DFT results

Compound & Space group & Case & Method & Remark & Result \\
\hline
cadmium hafnate & R$\bar{3}$ & - & HSE06 & - & density 8.568 g/cm³; mean distance to the nearest neighbour 2.079 Å; lattice constant a 5.505 Å; lattice constant c 15.02 Å; mean distance from the Hf site to its 6 nearest neighbours 2.084 Å \\
VNi$_{2}$Te$_{6}$ & C2/m & - & rVV10 & - & volume 26 Å³ per atom \\
Ca6W2N6O & R-3 & at 6 GPa & LDA & - & calculated smallest direct gap 1.387 eV \\
delafossite ScCuO2 & R-3m & +4.5% biaxial strain in the (11-20) plane, other dimensions held & r2SCAN & - & energy relative to the unstrained cell 57.88 meV/atom; mean in-plane stress, positive in tension 14.88 GPa \\
C28H18P6 & P-1 & - & rVV10 & doubtful: it relaxed to a cell whose proportions differ from the given one's by over 8% & calculated smallest direct gap 1.214 eV \\
Ba$_{8}$Cu$_{3}$Au$_{3}$Zn$_{2}$ & Fmm2 & Fmm2 ordering, 25% unlike pairs & HSE06 & doubtful: it includes the strain energy of another functional's geometry & energy relative to the Fmm2 order with 100% unlike pairs -1.262 meV/atom \\
Cs$_{2}$GeClBr$_{3}$ & Immm & (001) biaxial strain, ε$_{∥}$ = -3%, ε$_{⊥}$ = 0 & SCAN+rVV10 & - & calculated smallest direct gap 1.088 eV \\
ScSi2 & Cmcm & - & LDA & - & density of states within about 0.2 eV of the Fermi level 0.367 states/eV per atom \\
Mn$_{3}$AlTe$_{6}$ & Pm & under 4.5 GPa pressure & v2-sregTM & - & calculated band gap 0.0 eV \\
CaNiSn & P4/nmm & uniaxial [001] strain of +1% & HLE17 & - & density of states within about 0.2 eV of the Fermi level 0.731 states/eV per atom \\
Rh$_{4}$Zn$_{3}$Sn & I4/mmm & - & SCAN+rVV10 & - & energy of formation -0.5 eV per atom \\
VSi4C5 & R3m & on the lattice of HfSi4C5 & PBEsol & - & net moment 0.1 μB per atom \\